{"formula": "Br2Fe2OS2Sr2", "sg": "#139", "xc": "TM", "remark": "doubtful: it includes the strain energy of another functional's geometry", "E_form [eV/atom]": -1.34}